formula; symmetry; case; observed; method; remark; result
Mg3Ti2O7; Cmc2_1; -; -; r²SCAN; -; "aa component of the lattice thermal conductivity tensor at 300 K (BTE with r2SCAN force constants) 3.66 W m⁻¹ K⁻¹; κph(300 K) parallel to b from the Peierls–Boltzmann equation at the r²SCAN level 4.06 W m⁻¹ K⁻¹; κL,c(300 K) from DFT (r2SCAN) + phonon BTE 3.74 W m⁻¹ K⁻¹; mean free path above which phonons carry half of the heat at 300 K (Boltzmann transport, r²SCAN) 20.3 nm; isotopically pure average lattice thermal conductivity at 300 K (r2SCAN, BTE) 3.83 W m⁻¹ K⁻¹; four-phonon scattering rate of heat-carrying phonons normalized to their total rate at 300 K (Boltzmann equation, r2SCAN functional) 11.4 %"
MnRhSi; Pnma; -; -; r²SCAN; -; mean atomic volume 13.9 Å³/atom
VPtAl; P6_3/mmc; (10-12) facet; -; r²SCAN; -; work function 4.50 eV
Cu2HgSnSeS3; Cm; -; -; r²SCAN; -; mean atomic volume 22.1 Å³/atom
BaVTeO6; P-31c; -; -; r²SCAN; -; bulk modulus B 98 GPa
AgMgGaTe3; C222_1; temperature: 300; -; r2SCAN+rVV10; -; "lattice thermal conductivity along the most conductive direction at 300 K (BTE, r2SCAN) 2.03 W m⁻¹ K⁻¹; isotopically pure average lattice thermal conductivity at 300 K (r2SCAN, BTE) 1.81 W m⁻¹ K⁻¹; four-phonon contribution to the total scattering rate of heat-carrying phonons at 300 K (dispersion-corrected r2SCAN) 22.9 %; mean free path above which phonons carry half of the heat at 300 K (Boltzmann transport, r²SCAN) 75.0 nm; aa component of the lattice thermal conductivity tensor at 300 K (BTE with r2SCAN force constants) 1.92 W m⁻¹ K⁻¹; κph(300 K) parallel to b from the Peierls–Boltzmann equation at the r²SCAN level 1.44 W m⁻¹ K⁻¹"
ScZr4N5; I4/m; -; -; isotropic Eliashberg theory in r2SCAN; -; isotropic Eliashberg Tc 7.6 K
Cu3TaTe2Se2; Cmm2; -; -; r²SCAN; -; "ρ 6.61 g cm⁻³; decomposition energy (negative if stable) 2 meV per atom; cohesive energy (E_coh) 4.12 eV per atom"
ZnMnTeO6; P4_2nm; temperature: 300; -; Boltzmann equation in r2SCAN+U; -; "average phonon linewidth-to-frequency ratio at 300 K from the Boltzmann transport equation with r2SCAN+U 1.04 %; relative contribution of phonon coherences to the lattice thermal conductivity at 300 K (BTE, r2SCAN+U) 2.27 %"
Sc2OsIr; Fm-3m; -; -; phonons alone in r2SCAN, at 300 K; -; r2SCAN electron mean free path at 300 K 28.1 nm
Tb2Fe14Ga3C2; C2/m; -; -; r²SCAN; -; ΔEf -0.11 eV per atom
TbPt2Cu3; P6/mmm; (11-21) facet; -; r²SCAN; -; surface energy per unit area 1.61 J/m²
Cs5Te3; I4/m; -; -; HSEsol; -; "optical permittivity ε_opt 4.16; lowest zone-center optical phonon frequency 28 cm⁻¹; max. Gamma-point phonon frequency (incl. LO/TO splitting) 180 cm⁻¹"
Cu2HgSnSe2S2; C2; (001) facet; -; r²SCAN; -; surface energy per unit area 0.38 J/m²
ordered AlSb0.5As0.5; P-4m2; (112) facet; -; r²SCAN; -; ionization potential 5.26 eV
SrGa2S4; Fddd; -; static permittivity 14 (orthorhombic); r2SCANh; -; static dielectric constant ε0 8.5
inverse perovskite Sc3AlN; -; -; -; r²SCAN; -; rms group velocity of electrons at the Fermi energy 3.57 10⁵ m/s
RaCuCdF7; P21/c; -; -; r2SCAN+U; -; bulk modulus B 60 GPa
beta-lithium stannate; -; -; density 4.98 g/cm³ (β, single crystal, X-ray density, X-ray diffraction); r²SCAN; -; "ρ 5.03 g cm⁻³; decomposition energy (negative if stable) -45 meV per atom; cohesive energy (E_coh) 4.55 eV per atom"
ScGa2; Cmmm; -; -; r²SCAN; -; "r2SCAN plasma frequency 4.90 eV; r2SCAN square-wire resistivity ρ (w = 8 nm, T = 300 K) 31.1 μΩ-cm; Ziman resistivity ρe-ph at T = 77 K 3.62 μΩ-cm; τ_Drude (300 K, r2SCAN) 9.4 fs; r2SCAN phonon-limited TCR at 300 K 0.361 % per K; r2SCAN electrical resistivity anisotropy ratio (max/min) 1.53"
Fe8In2Sn; C2/m; -; -; r²SCAN; -; "elastic shear modulus 51 GPa; Young's modulus 135 GPa"
hexagonal YGaO3; P6_3cm; -; -; DD-RSH-CAM with spin-orbit coupling; -; theoretical lowest direct band-to-band transition energy minus band gap in DD-RSH-CAM 0.06 eV
RbMg4P3; P4/mmm; -; -; HSE06; -; theoretical min. direct gap 2.16 eV
NaLa4S5; I4/m; temperature: 300; -; Boltzmann equation in PBEsol; -; "PBEsol-BTE average phonon linewidth normalized by frequency at 300 K 1.44 %; ratio of off-diagonal to total phonon thermal conductivity at 300 K in a PBEsol BTE calculation 0.45 %"
Na2HfWO6; R-3; -; -; r²SCAN; -; net magnetic moment μ 0.00 μB/atom
KGaTe2; I-42d; -; -; HSE06+D3; -; ΔEf -0.76 eV per atom
zirconium carbosulfide; R-3m; -; -; r²SCAN; -; ΔEf -1.48 eV per atom
aluminum monoselenide; R3m; temperature: 300, grain: 20, mass of: Al, mass: 171.7; -; Boltzmann equation in r2SCAN+rVV10, with Al's mass set to 171.7; -; "directionally averaged κL at 300 K from the r2SCAN phonon BTE with one element's mass altered 14.70 W m⁻¹ K⁻¹; largest eigenvalue of κ_lat (r2SCAN, phonon BTE, T = 300 K, one element's mass altered) 21.33 W m⁻¹ K⁻¹; r2SCAN BTE phonon thermal conductivity κph in the direction of poorest heat conduction at 300 K, with one element assigned a different mass 1.43 W m⁻¹ K⁻¹; κL,max/κL,min at 300 K (r²SCAN, BTE, mass of one element modified) 14.90; r2SCAN BTE isotope-pure κph at T = 300 K, averaged over directions, with one element assigned a different mass 14.96 W m⁻¹ K⁻¹; average phonon linewidth-to-frequency ratio at 300 K from the r2SCAN Boltzmann transport equation with the mass of one element modified 0.48 %"
Fe3Co7; C2/m; (101) surface; -; r2SCAN+rVV10; -; surface energy per unit area 2.86 J/m²
ZnGeAsP; I2_12_12_1; temperature: 300; -; Boltzmann equation in PBEsol; -; "average lattice thermal conductivity at 300 K from the Boltzmann transport equation (PBEsol) 20.21 W m⁻¹ K⁻¹; phonon thermal conductivity κph in the direction where it is lowest, from the Boltzmann equation with the PBEsol functional at 300 K 19.43 W m⁻¹ K⁻¹; κL,max/κL,min at 300 K from the PBEsol phonon BTE 1.10; PBEsol-BTE average phonon linewidth normalized by frequency at 300 K 0.80 %; ratio of off-diagonal to total phonon thermal conductivity at 300 K in a PBEsol BTE calculation 1.00 %"
rock-salt thorium mononitride; -; (311) facet; -; r²SCAN; -; surface energy per unit area 1.54 J/m²
GaSi3C3N; Pm; (011) facet; -; r²SCAN; may be polar; surface energy per unit area 2.51 J/m²